Crystal, Symmetry, Theory, Result
tetragonal BiCuCl4, I4_1/a, r2SCAN, shear modulus 15 GPa; Young's modulus 42 GPa
orthorhombic LaNiSn, Pnma, r2SCAN, volume 22.4 Å³/atom